Computed values

LiPbOI(010) (space group C2/m, monoclinic) (film thickness 6.1 Å) was studied in HSE06@PBE, where its theoretical Eg (direct) equals 3.743 eV.
Within HSE06@PBE, ordered Hf0.5Zr0.5O2(100) (space group Pmmn, orthorhombic) (film thickness 7.1 Å) is found to have a theoretical Eg (direct) of 5.476 eV.
A freestanding sheet of α-SnSe (space group Pnma, orthorhombic) (4-layer slab) was studied in r2SCAN+rVV10, where its theoretical Eg (direct) equals 1.140 eV. When bulk SnSe (Pnma) is measured, the smallest direct gap is 1.3 eV.
Within HSE06@PBE, ordered Cd0.5Hg0.5S(11-20) (space group P3m1, trigonal) (film thickness 8.3 Å) is found to have a theoretical Eg (direct) of 2.238 eV.